G0W0@ωB97X-D3(BJ)//ωB97X-D3(BJ) gives gaseous POBr2 (name: dibromooxophosphorus) (remark: not checked against measurements) an ionisation energy of occupied level 7, counted from the highest, degenerate levels grouped of 12.3 eV, an ionisation energy of occupied level 8, counted from the highest, degenerate levels grouped of 12.5 eV, an ionisation energy of occupied level 9, counted from the highest, degenerate levels grouped of 12.5 eV, an ionisation energy of occupied level 10, counted from the highest, degenerate levels grouped of 13.8 eV, an ionisation energy of occupied level 11, counted from the highest, degenerate levels grouped of 14.5 eV and an ionisation energy of occupied level 12, counted from the highest, degenerate levels grouped of 14.6 eV.
G0W0@ωB97X-D3(BJ)//ωB97X-D3(BJ) predicts that gaseous MoS2 (name: molybdenum disulfide) (remark: not checked against measurements) has an ionisation energy of occupied level 7, counted from the highest, degenerate levels grouped of 10.7 eV, an ionisation energy of occupied level 8, counted from the highest, degenerate levels grouped of 11.0 eV, an ionisation energy of occupied level 9, counted from the highest, degenerate levels grouped of 11.3 eV, an ionisation energy of occupied level 10, counted from the highest, degenerate levels grouped of 11.6 eV, an ionisation energy of occupied level 11, counted from the highest, degenerate levels grouped of 11.7 eV and an ionisation energy of occupied level 12, counted from the highest, degenerate levels grouped of 11.9 eV.
G0W0@ωB97X-D3(BJ)//ωB97X-D3(BJ) predicts that gaseous SiMe(NCO) (name: (isocyanato)(methyl)silicon) has an ionisation energy of occupied level 7, counted from the highest, degenerate levels grouped of 17.4 eV and an ionisation energy of occupied level 8, counted from the highest, degenerate levels grouped of 19.4 eV.
G0W0@ωB97X-D3(BJ)//ωB97X-D3(BJ) gives gaseous MoCpCl(CO)3 (name: tricarbonylchloro(cyclopentadienyl)molybdenum) (remark: not checked against measurements) an ionisation energy of occupied level 7, counted from the highest, degenerate levels grouped of 11.1 eV, an ionisation energy of occupied level 8, counted from the highest, degenerate levels grouped of 13.8 eV, an ionisation energy of occupied level 9, counted from the highest, degenerate levels grouped of 14.1 eV, an ionisation energy of occupied level 10, counted from the highest, degenerate levels grouped of 14.5 eV, an ionisation energy of occupied level 11, counted from the highest, degenerate levels grouped of 14.8 eV and an ionisation energy of occupied level 12, counted from the highest, degenerate levels grouped of 15.1 eV.
G0W0@ωB97X-D3(BJ)//ωB97X-D3(BJ) predicts that gaseous Fe(OH)(Me-amd) (name: (N,N'-dimethylacetamidinato)(hydroxo)iron) (remark: not checked against measurements) has an ionisation energy of occupied level 7, counted from the highest, degenerate levels grouped of 10.2 eV, an ionisation energy of occupied level 8, counted from the highest, degenerate levels grouped of 10.4 eV, an ionisation energy of occupied level 9, counted from the highest, degenerate levels grouped of 11.0 eV, an ionisation energy of occupied level 10, counted from the highest, degenerate levels grouped of 11.2 eV, an ionisation energy of occupied level 11, counted from the highest, degenerate levels grouped of 11.4 eV and an ionisation energy of occupied level 12, counted from the highest, degenerate levels grouped of 11.5 eV.
G0W0@ωB97X-D3(BJ)//ωB97X-D3(BJ) predicts that gaseous Pt(PF3)2 (name: bis(trifluorophosphine)platinum) (remark: not checked against measurements) has an ionisation energy of occupied level 7, counted from the highest, degenerate levels grouped of 16.1 eV, an ionisation energy of occupied level 8, counted from the highest, degenerate levels grouped of 16.6 eV, an ionisation energy of occupied level 9, counted from the highest, degenerate levels grouped of 17.7 eV, an ionisation energy of occupied level 10, counted from the highest, degenerate levels grouped of 18.9 eV, an ionisation energy of occupied level 11, counted from the highest, degenerate levels grouped of 19.1 eV and an ionisation energy of occupied level 12, counted from the highest, degenerate levels grouped of 19.7 eV.
G0W0@ωB97X-D3(BJ)//ωB97X-D3(BJ) predicts that gaseous GaMe(NH2) (name: amido(methyl)gallium) (remark: not checked against measurements) has an ionisation energy of occupied level 7, counted from the highest, degenerate levels grouped of 15.0 eV, an ionisation energy of occupied level 8, counted from the highest, degenerate levels grouped of 16.1 eV, an ionisation energy of occupied level 9, counted from the highest, degenerate levels grouped of 22.1 eV, an ionisation energy of occupied level 10, counted from the highest, degenerate levels grouped of 25.1 eV, an ionisation energy of occupied level 11, counted from the highest, degenerate levels grouped of 25.7 eV and an ionisation energy of occupied level 12, counted from the highest, degenerate levels grouped of 26.4 eV.
G0W0@ωB97X-D3(BJ)//ωB97X-D3(BJ) gives gaseous W(CO)4(PH3) (name: tetracarbonyl(phosphine)tungsten) (remark: not checked against measurements) an ionisation energy of occupied level 7, counted from the highest, degenerate levels grouped of 14.5 eV, an ionisation energy of occupied level 8, counted from the highest, degenerate levels grouped of 14.7 eV, an ionisation energy of occupied level 9, counted from the highest, degenerate levels grouped of 15.0 eV, an ionisation energy of occupied level 10, counted from the highest, degenerate levels grouped of 15.4 eV, an ionisation energy of occupied level 11, counted from the highest, degenerate levels grouped of 15.6 eV and an ionisation energy of occupied level 12, counted from the highest, degenerate levels grouped of 15.9 eV.
G0W0@ωB97X-D3(BJ)//ωB97X-D3(BJ) predicts that gaseous Zr(OMe)4(SMe2) (name: (dimethyl sulfide)tetramethoxozirconium) (remark: not checked against measurements) has an ionisation energy of occupied level 7, counted from the highest, degenerate levels grouped of 13.1 eV, an ionisation energy of occupied level 8, counted from the highest, degenerate levels grouped of 14.2 eV, an ionisation energy of occupied level 9, counted from the highest, degenerate levels grouped of 14.5 eV, an ionisation energy of occupied level 10, counted from the highest, degenerate levels grouped of 14.6 eV, an ionisation energy of occupied level 11, counted from the highest, degenerate levels grouped of 14.8 eV and an ionisation energy of occupied level 12, counted from the highest, degenerate levels grouped of 14.9 eV.
G0W0@ωB97X-D3(BJ)//ωB97X-D3(BJ) predicts that gaseous IrF3(OH) (name: trifluoro(hydroxo)iridium) (remark: not checked against measurements) has an ionisation energy of occupied level 7, counted from the highest, degenerate levels grouped of 13.7 eV, an ionisation energy of occupied level 8, counted from the highest, degenerate levels grouped of 14.2 eV, an ionisation energy of occupied level 9, counted from the highest, degenerate levels grouped of 14.4 eV, an ionisation energy of occupied level 10, counted from the highest, degenerate levels grouped of 14.9 eV, an ionisation energy of occupied level 11, counted from the highest, degenerate levels grouped of 15.1 eV and an ionisation energy of occupied level 12, counted from the highest, degenerate levels grouped of 15.3 eV.
G0W0@ωB97X-D3(BJ)//ωB97X-D3(BJ) gives gaseous GeMeF3 (name: trifluoro(methyl)germane) an ionisation energy of occupied level 7, counted from the highest, degenerate levels grouped of 19.8 eV.
G0W0@ωB97X-D3(BJ)//ωB97X-D3(BJ) gives gaseous IrO4 (name: iridium tetroxide) (remark: not checked against measurements) an ionisation energy of occupied level 7, counted from the highest, degenerate levels grouped of 15.2 eV, an ionisation energy of occupied level 8, counted from the highest, degenerate levels grouped of 17.3 eV, an ionisation energy of occupied level 9, counted from the highest, degenerate levels grouped of 17.7 eV, an ionisation energy of occupied level 10, counted from the highest, degenerate levels grouped of 18.0 eV, an ionisation energy of occupied level 11, counted from the highest, degenerate levels grouped of 18.2 eV and an ionisation energy of occupied level 12, counted from the highest, degenerate levels grouped of 30.6 eV.
G0W0@ωB97X-D3(BJ)//ωB97X-D3(BJ) predicts that gaseous PCl2(OtBu) (name: (tert-butoxy)dichlorophosphine) has an ionisation energy of occupied level 7, counted from the highest, degenerate levels grouped of 13.0 eV, an ionisation energy of occupied level 8, counted from the highest, degenerate levels grouped of 13.1 eV, an ionisation energy of occupied level 9, counted from the highest, degenerate levels grouped of 13.5 eV, an ionisation energy of occupied level 10, counted from the highest, degenerate levels grouped of 13.6 eV, an ionisation energy of occupied level 11, counted from the highest, degenerate levels grouped of 14.2 eV and an ionisation energy of occupied level 12, counted from the highest, degenerate levels grouped of 14.4 eV.
G0W0@ωB97X-D3(BJ)//ωB97X-D3(BJ) predicts that gaseous TiCl3(OPh) (name: trichloro(phenoxo)titanium) (remark: not checked against measurements) has an ionisation energy of occupied level 7, counted from the highest, degenerate levels grouped of 12.5 eV, an ionisation energy of occupied level 8, counted from the highest, degenerate levels grouped of 12.7 eV, an ionisation energy of occupied level 9, counted from the highest, degenerate levels grouped of 12.8 eV, an ionisation energy of occupied level 10, counted from the highest, degenerate levels grouped of 12.9 eV, an ionisation energy of occupied level 11, counted from the highest, degenerate levels grouped of 13.1 eV and an ionisation energy of occupied level 12, counted from the highest, degenerate levels grouped of 13.3 eV.
G0W0@ωB97X-D3(BJ)//ωB97X-D3(BJ) predicts that gaseous Al(NH2)2 (name: diamidoaluminium) (remark: not checked against measurements) has an ionisation energy of occupied level 7, counted from the highest, degenerate levels grouped of 16.2 eV, an ionisation energy of occupied level 8, counted from the highest, degenerate levels grouped of 16.4 eV and an ionisation energy of occupied level 9, counted from the highest, degenerate levels grouped of 26.0 eV.
G0W0@ωB97X-D3(BJ)//ωB97X-D3(BJ) predicts that gaseous Mn(CO)4 (name: tetracarbonylmanganese) (remark: not checked against measurements; a ground state's spin is unsure) has an ionisation energy of occupied level 7, counted from the highest, degenerate levels grouped of 14.7 eV, an ionisation energy of occupied level 8, counted from the highest, degenerate levels grouped of 15.7 eV, an ionisation energy of occupied level 9, counted from the highest, degenerate levels grouped of 16.0 eV, an ionisation energy of occupied level 10, counted from the highest, degenerate levels grouped of 16.3 eV, an ionisation energy of occupied level 11, counted from the highest, degenerate levels grouped of 16.6 eV and an ionisation energy of occupied level 12, counted from the highest, degenerate levels grouped of 18.9 eV.
G0W0@ωB97X-D3(BJ)//ωB97X-D3(BJ) predicts that gaseous PMe3 (name: trimethylphosphine) has an ionisation energy of occupied level 7, counted from the highest, degenerate levels grouped of 17.6 eV.
G0W0@ωB97X-D3(BJ)//ωB97X-D3(BJ) predicts that gaseous Mo(CO)4(N2) (name: tetracarbonyl(dinitrogen)molybdenum) (remark: not checked against measurements) has an ionisation energy of occupied level 7, counted from the highest, degenerate levels grouped of 15.8 eV, an ionisation energy of occupied level 8, counted from the highest, degenerate levels grouped of 16.4 eV, an ionisation energy of occupied level 9, counted from the highest, degenerate levels grouped of 17.0 eV, an ionisation energy of occupied level 10, counted from the highest, degenerate levels grouped of 18.2 eV, an ionisation energy of occupied level 11, counted from the highest, degenerate levels grouped of 18.7 eV and an ionisation energy of occupied level 12, counted from the highest, degenerate levels grouped of 19.0 eV.
G0W0@ωB97X-D3(BJ)//ωB97X-D3(BJ) gives gaseous S(NHMe)(NEtMe) (name: (ethylmethylamido)(methylamido)sulfur) an ionisation energy of occupied level 7, counted from the highest, degenerate levels grouped of 14.0 eV, an ionisation energy of occupied level 8, counted from the highest, degenerate levels grouped of 15.0 eV, an ionisation energy of occupied level 9, counted from the highest, degenerate levels grouped of 15.4 eV, an ionisation energy of occupied level 10, counted from the highest, degenerate levels grouped of 15.8 eV, an ionisation energy of occupied level 11, counted from the highest, degenerate levels grouped of 16.2 eV and an ionisation energy of occupied level 12, counted from the highest, degenerate levels grouped of 17.1 eV.
G0W0@ωB97X-D3(BJ)//ωB97X-D3(BJ) gives gaseous TaHCl4 (name: tetrachlorohydridotantalum) (remark: not checked against measurements) an ionisation energy of occupied level 7, counted from the highest, degenerate levels grouped of 13.9 eV, an ionisation energy of occupied level 8, counted from the highest, degenerate levels grouped of 14.0 eV, an ionisation energy of occupied level 9, counted from the highest, degenerate levels grouped of 14.4 eV, an ionisation energy of occupied level 10, counted from the highest, degenerate levels grouped of 14.9 eV, an ionisation energy of occupied level 11, counted from the highest, degenerate levels grouped of 24.9 eV and an ionisation energy of occupied level 12, counted from the highest, degenerate levels grouped of 25.5 eV.
G0W0@ωB97X-D3(BJ)//ωB97X-D3(BJ) predicts that gaseous ReS3 (name: rhenium trisulfide) (remark: not checked against measurements) has an ionisation energy of occupied level 7, counted from the highest, degenerate levels grouped of 12.1 eV, an ionisation energy of occupied level 8, counted from the highest, degenerate levels grouped of 12.8 eV, an ionisation energy of occupied level 9, counted from the highest, degenerate levels grouped of 13.0 eV, an ionisation energy of occupied level 10, counted from the highest, degenerate levels grouped of 21.2 eV and an ionisation energy of occupied level 11, counted from the highest, degenerate levels grouped of 21.9 eV.
G0W0@ωB97X-D3(BJ)//ωB97X-D3(BJ) predicts that gaseous Mo(NtBu)2(NMe2)2 (name: bis(tert-butylimido)bis(dimethylamido)molybdenum) (remark: not checked against measurements) has an ionisation energy of occupied level 7, counted from the highest, degenerate levels grouped of 11.7 eV, an ionisation energy of occupied level 8, counted from the highest, degenerate levels grouped of 12.1 eV, an ionisation energy of occupied level 9, counted from the highest, degenerate levels grouped of 12.4 eV, an ionisation energy of occupied level 10, counted from the highest, degenerate levels grouped of 12.7 eV, an ionisation energy of occupied level 11, counted from the highest, degenerate levels grouped of 12.8 eV and an ionisation energy of occupied level 12, counted from the highest, degenerate levels grouped of 12.9 eV.
G0W0@ωB97X-D3(BJ)//ωB97X-D3(BJ) gives gaseous HfF4(SMe2) (name: (dimethyl sulfide)tetrafluorohafnium) (remark: not checked against measurements) an ionisation energy of occupied level 7, counted from the highest, degenerate levels grouped of 15.2 eV, an ionisation energy of occupied level 8, counted from the highest, degenerate levels grouped of 15.4 eV, an ionisation energy of occupied level 9, counted from the highest, degenerate levels grouped of 15.7 eV, an ionisation energy of occupied level 10, counted from the highest, degenerate levels grouped of 15.7 eV, an ionisation energy of occupied level 11, counted from the highest, degenerate levels grouped of 15.9 eV and an ionisation energy of occupied level 12, counted from the highest, degenerate levels grouped of 16.5 eV.